Computed values

- (10$\bar{1}$0)-oriented Ti$_{5}$Ru surface (P6$_{3}$/mmc, No. 194), 4.7 Å thick film: r²SCAN density of states within about 0.2 eV of the Fermi level 1.222 states/eV per atom
- BaPdSi3 (I4mm): r²SCAN density of states within about 0.2 eV of the Fermi level 0.366 states/eV per atom
- (110)-oriented MoPt$_{2}$Cu surface (P4/mmm, No. 123), 5.8 Å thick film: r2SCAN+SOC density of states within about 0.2 eV of the Fermi level 0.634 states/eV per atom
- Mg$_{2}$InBi (Pmmn, No. 59): LDA (remark: doubtful) density of states within about 0.2 eV of the Fermi level 0.416 states/eV per atom
- ZrRu2Si2, (100) film, about 8 Å thick (on the ordered crystal's own axes), with Co for the outermost Ru: r²SCAN density of states within about 0.2 eV of the Fermi level 0.592 states/eV per atom
- (110)-oriented Mg$_{2}$Sc$_{2}$Pd surface (I4/mmm, No. 139), 4.6 Å thick film: PBEsol (remark: doubtful) density of states within about 0.2 eV of the Fermi level 1.112 states/eV per atom
- (11$\bar{2}$0)-oriented SrIrCuZn surface (R3m, No. 160), 6.4 Å thick film: optB88-vdW density of states within about 0.2 eV of the Fermi level 0.532 states/eV per atom
- PdAg3 (P63/mmc), (10-11) surface, 10.1 Å film: HISS density of states within about 0.2 eV of the Fermi level 0.176 states/eV per atom
- (010)-oriented Zr$_{2}$Ti$_{3}$N$_{5}$ surface (Immm, No. 71), 4.4 Å thick film: r²SCAN (remark: doubtful) density of states within about 0.2 eV of the Fermi level 0.487 states/eV per atom
- (11$\bar{2}$0)-oriented Co$_{3}$PdNi$_{2}$ surface (P$\bar{6}$m2, No. 187), 6.3 Å thick film: r²SCAN density of states within about 0.2 eV of the Fermi level 0.904 states/eV per atom, spin polarisation near the Fermi level -69.88 %, largest spin moment on one atom 2.186 μB
- (110)-oriented CaRu$_{2}$Ga$_{3}$ surface (Cmcm, No. 63), 18.1 Å thick film: HSE06 density of states within about 0.2 eV of the Fermi level 0.447 states/eV per atom
- (11$\bar{2}$0)-oriented Pt$_{2}$ZnGe$_{2}$ surface (P$\bar{3}$m1, No. 164), 8.6 Å thick film: r²SCAN density of states within about 0.2 eV of the Fermi level 0.271 states/eV per atom
- (001)-oriented TaPt$_{8}$ surface (I4/mmm, No. 139), 5.9 Å thick film: PBEsol density of states within about 0.2 eV of the Fermi level 0.944 states/eV per atom
- BaZn$_{2}$Al (R3m, No. 160): vdW-DF-cx density of states within about 0.2 eV of the Fermi level 0.736 states/eV per atom, mean Fermi velocity 3.875 10⁵ m/s
- NbPt2, (110) film, about 10 Å thick: WC density of states within about 0.2 eV of the Fermi level 0.622 states/eV per atom
- Co5Pd (P4/mmm), (110) surface, 7.2 Å film: MS-B86bl density of states within about 0.2 eV of the Fermi level 0.870 states/eV per atom, spin polarisation near the Fermi level -55.64 %, largest spin moment on one atom 2.020 μB
- TaVB3 (Cmcm), (001) surface, 9.1 Å film: PBEsol density of states within about 0.2 eV of the Fermi level 0.315 states/eV per atom
- MoRh2Al (P4/mmm), (110) surface, 9.9 Å film: r²SCAN density of states within about 0.2 eV of the Fermi level 0.725 states/eV per atom
- (11$\bar{2}$0)-oriented Mg$_{3}$TiRh$_{4}$ surface (R$\bar{3}$m, No. 166), 6.5 Å thick film: r2SCAN+D3(BJ) density of states within about 0.2 eV of the Fermi level 0.488 states/eV per atom
- (010)-oriented ZrAuAl$_{2}$ surface (Cmcm, No. 63), 15.3 Å thick film: rMS-RPBEl density of states within about 0.2 eV of the Fermi level 0.601 states/eV per atom
- ScZr$_{8}$, film, in (001) orientation,, thickness: approx. 9 Å: HLE17 density of states within about 0.2 eV of the Fermi level 1.922 states/eV per atom
- (10$\bar{1}$0)-oriented Sc$_{4}$Au$_{3}$Sn surface (R$\bar{3}$m, No. 166), 4.2 Å thick film: PBEsol density of states within about 0.2 eV of the Fermi level 1.145 states/eV per atom
- (001)-oriented PdAgF$_{4}$ surface (P2$_{1}$/c, No. 14), 8.4 Å thick film: PBEsol (remark: doubtful: a missing or small moment may come from starting with too little spin, or none) density of states within about 0.2 eV of the Fermi level 0.886 states/eV per atom
- (101)-oriented MgTi surface (P4/nmm, No. 129), 13.7 Å thick film: SCAN+rVV10 density of states within about 0.2 eV of the Fermi level 0.712 states/eV per atom
- Ni2Se3 (R-3c), (10-11) surface, 7.5 Å film: HISS density of states within about 0.2 eV of the Fermi level 0.359 states/eV per atom
- (100)-oriented Co$_{2}$WSi$_{2}$ surface (I4/mmm, No. 139), 7.0 Å thick film: PBEsol density of states within about 0.2 eV of the Fermi level 0.859 states/eV per atom
- (10$\bar{1}$0)-oriented FeCo$_{5}$ surface (P$\bar{6}$2m, No. 189), 7.4 Å thick film: LDA density of states within about 0.2 eV of the Fermi level 1.067 states/eV per atom, spin polarisation near the Fermi level -62.88 %, largest spin moment on one atom 2.452 μB
- (010)-oriented PtAuAg$_{2}$ surface (C2/m, No. 12), 7.1 Å thick film: PBEsol (remark: doubtful) density of states within about 0.2 eV of the Fermi level 0.358 states/eV per atom
- LaZn$_{2}$In (Pmma, No. 51): LDA density of states within about 0.2 eV of the Fermi level 0.407 states/eV per atom
- Ti$_{4}$Fe$_{5}$Al (P4/mmm, No. 123): HSE12 density of states within about 0.2 eV of the Fermi level 0.197 states/eV per atom
- (10$\bar{1}$0)-oriented Y$_{3}$RhIn$_{2}$Al$_{3}$ surface (P$\bar{6}$2m, No. 189), 18.5 Å thick film: r²SCAN (remark: doubtful) density of states within about 0.2 eV of the Fermi level 0.588 states/eV per atom
- (001)-oriented Ti$_{3}$MoRh surface (Cmcm, No. 63), 4.4 Å thick film: r2SCAN+SOC density of states within about 0.2 eV of the Fermi level 0.859 states/eV per atom